First-principles data

compound; system; method; remark; result
clean Pt(111) surface; "reaction Ru(tmm)(CO)3 → C7H5O3Ru* + H* (by C-H scission; Ru(tmm)(CO)3 = tricarbonyl(trimethylenemethane)ruthenium) at a full inhibitor layer of butanal (bound by butanal → C4H7O* + ½ H2; 5.4 per nm²), lateral cell area: 1.67 nm²"; r²SCAN+rVV10; "not checked against measurements; a higher saddle may lie on the way; an unconfirmed saddle; the inhibitors move aside, over an unknown barrier; the reference layer relaxed to a lower form"; "apparent barrier (transition state vs. separated reactants) 2.65 eV; Ea from the adsorbed state 3.05 eV; ΔETS, inhibited minus uninhibited surface, each at its best site 5.68 eV"
monoclinic HfO2(-111) hydroxylated to 2.3 OH/nm² at terminal sites and 2.3 OH/nm² at bridging sites; reaction RuCp2 → Ru(C5H5)* + C5H5* (RuCp2 = bis(cyclopentadienyl)ruthenium), lateral cell area: 1.31 nm²; optB88-vdW//r²SCAN+rVV10; r2SCAN+rVV10 missed its lab check on barriers; apparent barrier (transition state vs. separated reactants) 1.11 eV
native oxide of Co metal (wurtzite CoO(0001) model, 5.7 bridging OH groups per nm²); "reaction Ru(tmm)(CO)3 → C7H5O3Ru* + H* (by C-H scission, and then H2O leaves to the gas; Ru(tmm)(CO)3 = tricarbonyl(trimethylenemethane)ruthenium) at a full inhibitor layer of butylphosphonic acid (bound by BuPO3H2 → PC4H10O3* + H*; 2.8 per nm²), less one molecule per cell,, lateral cell area: 1.40 nm²"; rev-vdW-DF2//r²SCAN+rVV10; "not checked against measurements; from a constrained structure, not a true saddle; the highest top is that of the by-product's leaving; the true top may be higher; this method nearly closes the oxide's gap"; "apparent barrier (transition state vs. separated reactants) 1.17 eV; Ea from the adsorbed state 2.00 eV; energy of an earlier top, at which the bonds change (relative to the separated reactants) 0.52 eV"
clean Cu(111) surface; "reaction Ru(EtCp)2 → C14H17Ru* + H* (by C-H scission; Ru(EtCp)2 = bis(ethylcyclopentadienyl)ruthenium) at a full inhibitor layer of octylphosphonic acid (bound by OctPO3H2 → PC8H18O3* + ½ H2; 5.4 per nm²), lateral cell area: 1.48 nm²"; optB88-vdW//r²SCAN+rVV10; "not checked against measurements; a surface atom is drawn up, over an unknown barrier; from a constrained structure, not a true saddle; the inhibitors move aside, over an unknown barrier"; "apparent barrier (transition state vs. separated reactants) 6.01 eV; Ea from the adsorbed state 6.65 eV; ΔETS, inhibited minus uninhibited surface, each at its best site 5.84 eV"